Task: estimate the r2SCAN + SOC result for p-type transport in MgTe₂O₅ (Pbcn, no. 60).
Answer: Seebeck coefficient at 900 K (doping 1e+18 per cm³) 612 μV/K, Seebeck coefficient at 900 K (doping 1e+19 per cm³) 414 μV/K, Seebeck coefficient at 900 K (doping 1e+20 per cm³) 223 μV/K and Seebeck coefficient at 900 K (doping 1e+21 per cm³) 74 μV/K

Task: estimate the r²SCAN result for Ba3Ta6Si4O26 (P-62m).
Answer: rms displacement along one axis at 0 K (Ba) 0.038 Å, rms displacement along one axis at 0 K (Ta) 0.027 Å, rms displacement along one axis at 0 K (Si) 0.039 Å and rms displacement along one axis at 0 K (O) 0.058 Å

Q: What does r²SCAN give for Ba₂AlH₇ (C2/c, no. 15) (for T = 300 K)?
A: The cubic forces at classical thermal displacements percent of harmonic is 21, the four phonon percent of heat carrying phonons scattering is 8 and the tunnelling percent of conductivity is 5.

Q: What does r2SCAN + SOC give for electrons in Li2BeSiO4 (Pc)?
A: The Seebeck coefficient at 300 K (doping 1e+18 per cm³) is -420 μV/K, the Seebeck coefficient at 300 K (doping 1e+19 per cm³) is -228 μV/K and the Seebeck coefficient at 300 K (doping 1e+20 per cm³) is -77 μV/K.